Simulation summary

According to r2SCAN+rVV10, Cs2Tl5SbF10 (Cm) has a magnetization M of 0.0 Bohr magnetons per atom. At the r2SCAN+rVV10 level, K5CuO2S (P4/mmm) shows a magnetization M of 0.0 Bohr magnetons per atom. At the r2SCAN+rVV10 level, tetragonal Pd$_2$BiO$_4$ (I4$_1$/a) shows a magnetization M of 0.0 Bohr magnetons per atom. According to PBE, LaPt2Al3 (P6/mmm) has a magnetization M of 0.0 Bohr magnetons per atom. According to r²SCAN, monoclinic sodium cobalt orthosilicate (remark: the magnetic order is undecided) has a magnetization M of 0.0 Bohr magnetons per atom. At the r2SCAN+rVV10 level, monoclinic Ni$_{10}$Na$_3$O$_{20}$ (P2/m) (remark: the magnetic order is undecided) shows a magnetization M of 0.0 Bohr magnetons per atom. At the PBE level, orthorhombic lead hafnium oxide (Pnma) shows a magnetization M of 0.0 Bohr magnetons per atom. At the r²SCAN level, Ra3Cd2O3S2 (R3m) shows a magnetization M of 0.0 Bohr magnetons per atom. According to r2SCAN+rVV10, orthorhombic Sn$_2$InKS$_6$ (Cmcm) has a magnetization M of 0.0 Bohr magnetons per atom. According to r2SCAN+rVV10, tetragonal CdNa$_2$Cl$_4$ (P$\bar{4}$) has a magnetization M of 0.0 Bohr magnetons per atom. At the PBE level, TaMnCo2As2 (P21/m) shows a magnetization M of 0.0 Bohr magnetons per atom. According to r2SCAN+rVV10, cubic PdTlCl$_3$ (Pm$\bar{3}$m) has a magnetization M of 0.0 Bohr magnetons per atom.